At the harmonic transition-state theory on rev-vdW-DF2 level, the reaction Al(CH3)2* + CuCl* → Al(CH3)2Cl* + Cu* on Al-terminated θ-CuAl2(001) (remark: this method missed its lab check on barriers; the surface itself rearranges; the saddle is only one stage's, and another may be higher; DFT didn't follow the whole path) shows a log10 of the site-normalized backward rate constant in s⁻¹ at unit coverages, 300 °C of 9.8.

At the harmonic transition-state theory on RPBE//rev-vdW-DF2 level, the reaction Mo(NH3)F6* → MoF6* + NH3* on Mo/N-terminated β-Mo2N(001) (remark: the program warned about an electronic state; a lower minimum than the products' lies just after the saddle) shows a log10 of the site-normalized backward rate constant in s⁻¹ at unit coverages, 300 °C of 8.1.

According to harmonic transition-state theory on optB88-vdW//rev-vdW-DF2, the elementary step Ir(C2H5)Cl2* + * → IrCl2* + C2H5* on Ir(111) (remark: the same calculation in rev-vdW-DF2 missed its lab check on barriers; a bond is so stretched that an adsorbate may be little more than its pieces; only an estimate, as no saddle converged) has a log10 of the site-normalized backward rate constant in s⁻¹ at unit coverages, 300 °C of 6.3.

According to harmonic transition-state theory on optB88-vdW//rev-vdW-DF2, the surface reaction CH3C(CH2)NC_ads → CH2C(CH2)NC_ads + H_ads on NiSi(111), Ni/Si termination (remark: the same calculation in rev-vdW-DF2 missed its lab check on barriers; the barrier may be far too high, as the path may not begin at the reactant's lowest pose) has a log10 of the site-normalized backward rate constant in s⁻¹ at unit coverages, 300 °C of 2.9.

According to harmonic transition-state theory on RPBE//rev-vdW-DF2, the reaction SiI* → I* + Si* on Si/Ti-terminated C54-TiSi2(131) (axes a < b < c) has a log10 of the site-normalized backward rate constant in s⁻¹ at unit coverages, 300 °C of -0.4.

At the harmonic transition-state theory on RPBE//rev-vdW-DF2 level, Si3H8* → SiH3SiHSiH3* + H* on Si-terminated tetragonal MoSi2(112) with 16.9 preadsorbed Si atoms/nm² (1.24 nm² of surface per periodic cell) (remark: the surface itself rearranges; the layer rearranges into a lower form than its reference; the layer has a lower arrangement that the search missed; counts from the reactant's rearranged layer) shows a log10 of the site-normalized backward rate constant in s⁻¹ at unit coverages, 300 °C of -3.0.

At the harmonic transition-state theory on r2SCAN+rVV10//rev-vdW-DF2 level, PtCl(CO)2* → PtCl(CO)* + CO* on Si-terminated PtSi(011) (lattice parameters b < a < c) (remark: the same calculation in rev-vdW-DF2 missed its lab check on barriers; the barrier may be too low, as DFT didn't follow the whole path) shows a log10 of the site-normalized backward rate constant in s⁻¹ at unit coverages, 300 °C of 3.0.

At the harmonic transition-state theory on optB88-vdW//rev-vdW-DF2 level, the splitting of SiI2CH3* into CH3* and SiI2* on the tetragonal WSi2(112) surface with silicon as the outermost layer (remark: the same calculation in rev-vdW-DF2 missed its lab check on barriers; a pose with a barely broken bond is lower; only an estimate, as no saddle converged) shows a log10 of the site-normalized backward rate constant in s⁻¹ at unit coverages, 300 °C of 0.7.

According to harmonic transition-state theory on rev-vdW-DF2, MoOCl4* → MoOCl3* + Cl* on Mo(110) precovered with 5.3 O/nm² (1.12 nm² of surface per periodic cell) (remark: this method missed its lab check on clean surfaces' barriers; it may split as it lands; the layer rearranges into a higher form than its reference, and a lower one may exist) has a log10 of the site-normalized backward rate constant in s⁻¹ at unit coverages, 300 °C of 5.4.

At the harmonic transition-state theory on r2SCAN+rVV10//rev-vdW-DF2 level, the dissociation of SiIN(C(CH3)(NCH(CH3)2))(CH(CH3)2)* into iPr-amd* and SiI* on Ni-terminated δ-Ni2Si(100) (b < a < c setting) (iPr-amd: N,N'-diisopropylacetamidinate) (remark: the same calculation in rev-vdW-DF2 missed its lab check on barriers; a bond is so stretched that an adsorbate may be little more than its pieces; the surface itself rearranges; the barrier may be too low, as DFT didn't follow the whole path) shows a log10 of the site-normalized backward rate constant in s⁻¹ at unit coverages, 300 °C of 4.6.

At the harmonic transition-state theory on r2SCAN+rVV10//rev-vdW-DF2 level, H2_ad → 2 H_ad on Ru(0001) (remark: the same calculation in rev-vdW-DF2 missed its lab check on barriers; it probably has a faster way to split) shows a log10 of the site-normalized backward rate constant in s⁻¹ at unit coverages, 300 °C of 7.0 and a log10 γ at 300 °C, γ = reaction probability per gas-surface collision of 0.0.

According to harmonic transition-state theory on rev-vdW-DF2, O–Si bond cleavage in adsorbed SiO, leaving O* and Si*, on IrAl(110) with mixed Al/Ir termination (remark: this method missed its lab check on barriers; only an estimate, as no saddle converged) has a log10 of the site-normalized backward rate constant in s⁻¹ at unit coverages, 300 °C of 11.1 and a log10 γ at 300 °C, γ = reaction probability per gas-surface collision of 0.0.